interstitial H atom near the interface of a HfSiO<sub>4</sub> layer on Si(001), 0.2 Å into the amorphous HfSiO4 from interface 2, the lower (001) face of Si against HfSiO4, bonded to 2 Si at charge +1, bonded to 1 Si at charge -1 by HISS (remark: one site in one model; the same calculation in HSE06 missed its lab check) => (+1/0) charge transition level above the Si VBM 0.60 eV, (0/-1) charge transition level above the Si VBM 1.06 eV
silicon vacancy close to the Si(001)/Si<sub>4</sub>O<sub>5</sub>N<sub>2</sub> interface, d = 0.6 Å into Si from interface 2, site coordinated by 2 O and 2 Si atoms by HISS (remark: one site in one model; one charge is only metastable; includes a wider rearrangement of the stack; its rebonding leaves an atom further out short of a bond; the same calculation in HSE06 missed its lab check) => (+2/0) charge transition level above the Si VBM -0.09 eV